crystal  symmetry  system  functional  remark  result
alpha-quartz SiO2  P3221  Al on Si's site next to interstitial H, charge -1, spin 1/2, about C1 symmetry, nucleus: Al with 4 O at 1.72 to 1.73 Å, part of the defect, 2.44 Å from the atom with the most spin  DD-PBE0 on HSE06 geometries  this charge is never the stable one  quadrupole coupling constant C_Q(²⁷Al) 2.32 MHz; Voronoi atomic spin population ρ -0.001 electrons
t-phase ZrO2 (space group P42/nmc) with 3.12 cation% Mg and 6.25 cation% Ta  -  stress-free, one quasi-random Zr29Ta2MgO64 cell  HSE06 hybrid DFT  not checked against measurements  shortest axis of the pseudocubic unit cell 5.064 Å; intermediate pseudocubic lattice constant 5.065 Å; longest pseudocubic lattice parameter 5.207 Å
inward diffusion of N at the W(110) surface  -  the most weakly bound atom of an adsorbed layer of 5.3 N atoms/nm² (3 per cell), with the others left on the surface, from its most stable site up to 2.15 Å deep to that 2.15 to 4.3 Å deep  rev-vdW-DF2  not checked against measurements  ZPE-uncorrected overall barrier 2.11 eV; shift in activation energy due to zero-point vibrations -0.01 eV; prefactor of the rate constant at 300 °C 5.2e+12 s⁻¹
a-In–Ga–Zn–O with cation ratio In:Ga:Zn = 4:2:3  -  In atom (bonded to 6 O; 3.20 Å from the defect) at interstitial H (charge -1; as a hydroxyl; nearest metals Zn at 2.3 Å, Zn at 2.3 Å, Zn at 2.5 Å, In at 2.7 Å and In at 3.1 Å)  LAK on r²SCAN geometries  such values missed their lab check, which had only other elements; a learned potential made the glass; it may ionize in a larger cell; metals trap two of the electrons, and in HSE06 such forms are almost never as stable as charge +1  ¹¹⁵In quadrupolar coupling constant C_Q 131 MHz
wurtzite-type ZnO  -  (0001) film at +1% biaxial strain, lowest unconstrained path found for polarization reversal in 48 formula units  r²SCAN+rVV10  not checked against measurements  polarisation switching barrier 63.8 meV per formula unit
HNMe2 adsorbed on hydroxylated monoclinic ZrO2(-111), with 4.5 bridging OH per nm²  -  coverage 0.75 per nm², intact  r²SCAN+rVV10  -  min. d(N–Zr), adsorbate N to surface Zr 2.46 Å; largest adsorption-induced change in C-N bond length 0.019 Å
pristine Cu(111)  -  reaction HfCp(NMe2)3 → C11H22HfN3* + H* (by C-H scission; HfCp(NMe2)3 = (cyclopentadienyl)tris(dimethylamido)hafnium), 0.88 nm² cell  r²SCAN+rVV10  this method missed its lab check on barriers  E_TS relative to the separated reactants -0.64 eV
Si-rich a-SiN:H with 13 at.% H (Si52N56H16 model)  -  reaction Si-Si + H2O → Si-OH + H-Si of one molecule with one Si-Si bond, at one 2.58 Å bond picked as typical, with the attacked Si bonded to 3 N and 1 Si, and the leaving Si to 3 N and 1 Si at angles of 100°, 117° and 123° to the bond  r²SCAN+rVV10  the glass is a bond-switching model  ZPVE contribution to the reactant-complex energy (w.r.t. the infinitely separated molecule and glass) 0.13 eV
hydroxylated m-HfO2(-111) slab with 2.3 singly coordinated and 2.3 bridge-bonded OH groups per nm² of surface  -  surface Hf atom (bonded to 6 O and H; 1.9 Å below the adsorbate-free surface's top heavy atom; one of 2 alike) beside reacted B2H6 (rearranged), coverage 0.76 per nm²  r²SCAN ΔSCF on r²SCAN+rVV10 geometries  its lab check passed, but had no case like this; its calibration, in a metal, may not carry over; other products may be lower; less sure for a transition metal in a compound  Hf 4f7/2 core-electron binding energy (CEBE) from the adsorbate-free substrate's vacuum level on a scale anchored to one measured line 21.40 eV
adsorbed Ir atom on C-covered Ir(111) (C coverage 3.9 nm⁻²)  -  1.03 nm² cell  rev-vdW-DF2  the search may have missed a lower arrangement of the layer  shortest bond from adsorbate Ir to surface Ir 2.58 Å
IrAl  Pm-3m  bound Cl–vacancy pair, with the vacancy on the Ir site,, Cl next to 8 Al and 1 Ir, including the vacancy's formation, Cl taken from HCl with release of H2, removed Ir referred to the pure element  PBEsol on rescaled r²SCAN geometries  not checked against measurements; the real crystal is probably full of vacancies, unlike this ideal one  solution energy without ZPE correction 4.82 eV; impurity solution energy after r2SCAN zero-point correction 4.80 eV
bare Mo(110)  -  surface Mo atom (bonded to 2 H and 10 Mo; level with the adsorbate-free surface's top heavy atom) beside the adsorbed product of the step H2 → H* + H* (H2 dissociates at a bond to H), coverage 0.89 per nm²  r²SCAN on r²SCAN+rVV10 geometries  the product may have lower forms  net Bader charge of the molybdenum atom in the ground state 0.28 e; Bader charge on Mo in the core-hole state, including the charge of the hole -0.17 e
near-interface oxygen vacancy in a-SiO2/a-InGaZnO4  -  0.3 Å into the amorphous SiO2 from interface 1, at a site bonded to 1 In + 1 Si + 1 Zn  HSE06 hybrid DFT  one site in one model; one charge is only metastable; a nearby site is lower; a lower state of another sort isn't counted; not converged with the cell's size; this method missed its lab check; includes rebonding  vertical CTL (+1 → +2) referenced to the VBM of a-InGaZnO4 0.50 eV; reorganization energy in the final charge state, q = +1 → +2 2.49 eV; 1D configuration coordinate offset ΔQ, charge states +2/+1 8.6 amu^½ Å
gas-phase reaction B(OEt)3 + NH3 → B(NH2)(OEt)2 + EtOH  -  -  ωB97M-V//PBE0-D3(BJ)  not checked against measurements  reaction enthalpy ΔH_r at T = 298 K 37.8 kJ mol⁻¹; ΔG_r at 298 K and 1 bar 26 kJ mol⁻¹; ΔG_r at 500 K and 1 bar 16 kJ mol⁻¹; ΔG_r at 700 K and 1 bar 6 kJ mol⁻¹
polar orthorhombic ZrO2 (space group 29) with cation-site Yb at 6.25% and compensating O vacancies on 1.56% of the O sublattice  -  stress-free, one quasi-random Zr30Yb2O63 cell  HSE06 hybrid DFT  -  tr(ε^S)/3 (static, relative) 24.8; ε_11^S (static, a = long axis) 20.8; static relative permittivity ε_r along the b axis at constant strain 26.1; ε_33^S (static, polar axis c) 27.5
interstitial O in non-crystalline Ga-Zn oxide of metal ratio Ga:Zn = 5:1  -  at a site where it rests at charge 0 as a peroxide ion, with O bonded to Ga at 1.87 Å, and O bonded to Ga at 1.87 Å, Ga at 2.11 Å, Fermi level at the conduction band minimum, against ½O2  HSE06 hybrid DFT  a learned potential made the glass; not checked against measurements, and a related check on crystals missed; one site in one model; includes a lasting rearrangement of the glass  E^f (q = -2) -2.43 eV
a-In–Ga–Zn–O with cation ratio In:Ga:Zn = 3:1:1  -  O atom (bonded to 3 In and 1 Ga at 1.89 to 2.44 Å), defect-free, quenched sample 1  HSE06 on r²SCAN geometries  such values missed their lab check; a learned potential made the glass  ¹⁷O C_Q 2.11 MHz
wurtzite ZnO with 66.7% Mg on the cation sublattice  -  (0001) film at +1% biaxial strain, one quasi-random Mg32Zn16O48 cell, uniform polarization reversal through the layered hexagonal structure  r²SCAN+rVV10  -  V_TS per cation 20.83 Å3; c/a ratio in the transition-state geometry 1.351; theoretical E_gap (at the transition state) 3.00 eV
a-In–Ga–Zn–O with cation ratio In:Ga:Zn = 4:1:1  -  O atom (neighbours Zn at 2.08 Å (which has 4 O), In at 2.09 Å (6 O), In at 2.11 Å (5 O), In at 2.21 Å (6 O)), defect-free, quenched sample 3, 1 eV broadening, energy scale calibrated to ZnO's measured peak  LAK with a full core hole on r²SCAN geometries  not checked against measurements; a learned potential made the glass  O K-edge XAS peak cross-section (1st of 3 peaks) 1.25 Mb; cross section at the 2nd of 3 maxima in the O K-edge NEXAFS 0.62 Mb; absolute height of the 3rd of 3 oxygen K-edge absorption peaks 0.74 Mb
pristine Ru(0001)  -  reaction CCTBA → Co2(CO)5(C6H10)* + CO* (CCTBA = dicobalt hexacarbonyl tert-butylacetylene), 1.01 nm² cell  RPBE//r²SCAN+rVV10  r2SCAN+rVV10 missed its lab check on barriers; a lower path may exist  E_TS relative to the separated reactants -2.18 eV
the aqueous cleavage of the Si-Cl bond of SiCl2(OH)-Cl by water (helped by HF)  -  3 further explicit waters, etchant at 1 mol/L, associative path  PBE0-D3(BJ)/SMD//B3LYP-D4  this method missed its lab check  free energy of activation ΔG_act (25 °C, max. rise from reactants or any prior minimum, even off-path) 55.6 kJ mol⁻¹; decadic logarithm of the Eyring–Polanyi rate per bond in s⁻¹ at 25 °C with etchant at 1 mol dm⁻³ 3.0
an O vacancy near the interface of SiO2 on 4H-SiC(1-100)  -  0.3 Å into the amorphous SiO2 from interface 2, at a site bonded to 2 Si  HSE06 hybrid DFT  one site in one model; this method missed its lab check; includes rebonding  1D configuration coordinate offset ΔQ, charge states +2/0 10.3 amu^½ Å
amorphous In-Ga-Zn oxide (In:Ga:Zn = 1:1:2)  -  O atom (bonded to 2 In and 2 Zn; 3.79 Å from the defect) at interstitial H (charge +1; as a hydroxyl; nearest metals In at 2.5 Å, Zn at 2.5 Å, Zn at 2.5 Å, Ga at 2.9 Å and In at 3.2 Å)  r2SCAN meta-GGA  such values missed their lab check; a learned potential made the glass  ¹⁷O C_Q 2.38 MHz; EFG asymmetry parameter η 0.45
gas-phase ion-pair formation e⁻ + GaH2Me → GaH2⁺ + CH3⁻ + e⁻  -  -  B2GP-PLYP-D3(BJ)//ωB97X-D3(BJ)  not checked against measurements  reaction threshold energy from thermochemistry at 0 K 10.18 eV